* TiNiGe half-Heusler, (110) surface, 9.9 Å thick: r2SCAN+rVV10 electron affinity (EA) 4.23 eV
* Mn2AlO6, (10-10) film, about 8 Å thick (on the ordered crystal's own axes): EV93 work function Φ 5.54 eV
* CsAuSe3 [C2/c], (001) surface, 3.5 Å film: HISS+SOC calculated E$_{gap}$ 3.13 eV
* orthorhombic Co$_{3}$IrAl$_{3}$Ga [Pmmm]: DFT-PBEsol K$_{0}$ 207 GPa
* hexagonal Mn$_{2}$Te$_{3}$ [P6$_{3}$/mcm]: MACE-MPA-0 (machine-learned potential) (remark: without LO-TO splitting) highest optical phonon frequency at Γ 164 cm-1
* trigonal Ir$_{2}$CoAl [P3m1]: DFT-r2SCAN density of states N(E) averaged over approximately E$_{F}$ ± 0.2 eV 0.621 states/eV per atom, mean Fermi speed 3.903 10⁵ m/s, degree of spin polarisation around E$_{F}$ -13.07 %, largest local spin magnetic moment μ$_{spin}$ 1.889 μ_B
* rhombohedral Hg$_{2}$Zn$_{3}$SeTe$_{4}$ [R3m]: DFT-PBEsol formation energy -0.31 eV atom⁻¹
* layered perovskite K$_{2}$SrTa$_{2}$O$_{7}$, Va$_\text{O}$[0] center (site 1 of 3), 24-atom cell, μ$_{i}$ = μ$_{i}$(pure element): MACE-MPA-0 (machine-learned potential) E$_{form}$ 5.78 eV
* trigonal RuNiCu [P3m1], Ag$_\text{Ru}$ center, substitution level 1/9: optB86b-vdW density of states N(E) averaged over approximately E$_{F}$ ± 0.4 eV 1.182 states/eV per atom
* D022 TaPd3 [I4/mmm], Pt substituting for Pd (site 2 of 2), 1 in 27: r2SCAN+SOC (remark: doubtful: it includes the strain energy of another functional's geometry) substitution energy -0.51 eV
* monoclinic CdZn$_{3}$S$_{2}$Se$_{2}$ [Pm], Va$_\text{Se}$[0] center (next to 4 Zn), 32-atom cell, μ$_{i}$ = μ$_{i}$(pure element): SevenNet-l3i5 (machine-learned potential) E$_{form}$ 3.53 eV
* W2MoGe2Si4 [I4mm], neutral W-on-Mo antisite, 36-atom cell, from the pure elements: DFT-HSE06 (remark: doubtful: it includes the strain energy of another functional's geometry) E$_{form}$ 0.61 eV